Computed values

With HSE06-D3(BJ)//r2SCAN+rVV10, we obtain for the ligand transfer F* + SiCl2(CH3)2 → Cl* + SiFCl(CH3)2, which hands Cl to a top Zn atom (originally bonded to 5 F) on ZnF₂(110) surface (1.65 nm^2 surface supercell) (remark: not checked against measurements) an energy of the most strongly bound state found (relative to the separated reactants) of -1.86 eV and a reaction energy (from the most strongly bound state found to the separated products) of 1.19 eV.

With ωB97M-V//r2SCAN+rVV10, we obtain for the ligand transfer F* + Sn(acac)2 → acac* + SnF(acac), which hands acac to a top Al atom (originally bonded to 5 F) on amorphous AlF₃ (1.39 nm^2 surface supercell) (remark: not checked against measurements; one site of one small amorphous model) an energy of the most strongly bound state found (relative to the separated reactants) of -3.05 eV and a reaction energy (from the most strongly bound state found to the separated products) of 2.40 eV.

With r2SCAN+rVV10, we obtain for the ligand transfer F* + AlH(CH3)2 → H* + AlF(CH3)2, which hands H to a top Al atom (originally bonded to 4 F and 2 O) on amorphous AlOF (1.39 nm^2 surface supercell) (remark: not checked against measurements; one site of one small amorphous model; the starting site has a lower form) an energy of the most strongly bound state found (relative to the separated reactants) of -2.27 eV.

With rev-vdW-DF2//r2SCAN+rVV10, we obtain for the ligand transfer F* + AlCl3 → Cl* + AlFCl2, which hands Cl to a top Hf atom (originally bonded to 6 F) on HfF₄(100) surface (1.52 nm^2 surface supercell) (remark: not checked against measurements) an energy of the most strongly bound state found (relative to the separated reactants) of -1.69 eV and a reaction energy (from the most strongly bound state found to the separated products) of 1.70 eV.

With ωB97M-V//r2SCAN+rVV10, we obtain for the ligand transfer F* + AlCl(CH3)2 → Cl* + AlF(CH3)2, which hands Cl to a top Ga atom (originally bonded to 3 F and 2 O) on fluorinated β-Ga₂O₃ (010) surface with an F coverage of 11.6 nm⁻² (1.37 nm^2 surface supercell) (remark: not checked against measurements; the surface is metastable, as it has a lower form) an energy of the most strongly bound state found (relative to the separated reactants) of -3.17 eV.

Calculations on the ligand transfer F* + TiCl4 → Cl* + TiFCl3, which hands Cl to a top Hf atom (originally bonded to 5 F and 3 O; already with 2 Cl in place of as many F; already 2.8 Å from its original site) on fluorinated m-HfO₂(-111) with 18.3 F/nm² (1.31 nm^2 surface supercell) with RPBE//r2SCAN+rVV10 (remark: not checked against measurements; the starting surface has a lower form; the surface is metastable, as it has a lower form) yield an energy of the most strongly bound state found (relative to the separated reactants) of -0.26 eV and a reaction energy (from the most strongly bound state found to the separated products) of 0.86 eV.

Calculations on the ligand transfer F* + Al(C2H5)3 → C2H5* + AlF(C2H5)2, which hands C2H5 to a top Zr atom (originally bonded to 5 F and 3 O) on fluorinated m-ZrO₂(-111) with 18.0 F/nm² (1.33 nm^2 surface supercell) with HSE06-D3(BJ)//r2SCAN+rVV10 (remark: not checked against measurements; the starting site has a lower form; the surface is metastable, as it has a lower form) yield an energy of the most strongly bound state found (relative to the separated reactants) of -2.11 eV and a reaction energy (from the most strongly bound state found to the separated products) of 2.12 eV.

With HSE06-D3(BJ)//r2SCAN+rVV10, we obtain for the ligand transfer F* + BBr3 → Br* + BFBr2, which hands Br to a top La atom (originally bonded to 9 F) on LaF₃(0001) surface (1.33 nm^2 surface supercell) (remark: not checked against measurements) an energy of the most strongly bound state found (relative to the separated reactants) of -2.57 eV and a reaction energy (from the most strongly bound state found to the separated products) of 1.54 eV.

With HSE06-D3(BJ)//r2SCAN+rVV10, we obtain for the ligand transfer F* + SiCl4 → Cl* + SiFCl3, which hands Cl to a top In atom (originally bonded to 6 F) on InF3(01-12) (1.17 nm² cell) (remark: not checked against measurements) an energy of the most strongly bound state found (relative to the separated reactants) of -1.31 eV and a reaction energy (from the most strongly bound state found to the separated products) of 0.44 eV.